Computed values

## substrate-free HfO2 film 8 cation layers thick, cut parallel to the (110) plane of the tetragonal P42/nmc crystal, indices w.r.t. 3.6×3.6×5.2 Å cell, O swapped for 2 F on both sides, 2× per side per 26 Å²
LDA on r²SCAN+rVV10 geometries results
remark: not checked against measurements; it may have no barrier to the lower form; only metastable
specific surface energy (mean of both faces, relative to the crystal and free HF and H2O at 0 K): -1.53 J/m^2
ΔE vs. bulk m-phase (P21/c) and free HF and H2O at 0 K: -196.3 meV per cation
energy of the exchange reaction between the bare film and HF, evolving H2O, per O replaced by 2 F (negative if exothermic): -2.986 eV
absolute vacuum-level difference between the two surfaces: 0.03 eV

## a free-standing (101) film of 5 cation layers cut from tetragonal (P42/nmc) ZrO2, indexed on a 3.6 × 3.6 × 5.2 Å cell, 2×1 cell, bare
r²SCAN+rVV10 results
remark: not checked against measurements
specific surface energy (mean of both faces): 1.46 J/m^2
E − E(bulk monoclinic P21/c): 475.4 meV per cation
parent bulk phase energy with the monoclinic (P21/c) bulk set to zero: 60.9 meV per cation
absolute vacuum-level difference between the two surfaces: 0.00 eV

## unsupported 6-cation-layer Hf0.5Zr0.5O2 (010) slab cleaved from the monoclinic P21/c phase, alternating Hf/Zr atomic layers, clean surfaces
one-shot HSE06 on r²SCAN+rVV10 orbitals and geometries results
remark: not checked against measurements
specific surface energy (mean of both faces): 1.36 J/m^2
E − E(bulk monoclinic P21/c): 374.6 meV per cation